Nb₂NaRbO₆ (space group #6) / DFT (PBEsol) (remark: doubtful: it relaxed to a cell whose proportions differ from the given one's by over 8%) / lowest ω_opt(Γ) (< 0 if imaginary) -79.64 cm⁻¹ / ⟨ε∞⟩ 5.553 / n∞ (orientational average) 2.357
Si₂S₃ (space group #166) / r2SCAN+rVV10 / lowest ω_opt(Γ) (< 0 if imaginary) 117.1 cm⁻¹
Au₃RhTi₄ (space group #139) / SevenNet-0 (machine-learned potential) / lowest ω_opt(Γ) (< 0 if imaginary) -39.89 cm⁻¹
InGa₃AsBi₃ (space group #38), (001) biaxial strain, ε∥ = +1%, ε⊥ = 0 / DFT (r2SCAN) / lowest ω_opt(Γ) (< 0 if imaginary) 32.08 cm⁻¹